Computed values

Within r²SCAN+D4, tetragonal AuIn2AsTe2 (I-4m2) is found to have a formation energy from the elements of -0.30 eV atom⁻¹. La2PdCu (Amm2) was studied in PET-OMAD-S (machine-learned potential) (remark: doubtful: it relaxed to a cell whose proportions differ from the given one's by over 8%), where its lowest optical phonon frequency at Γ (imaginary shown as negative) equals 82.06 cm⁻¹.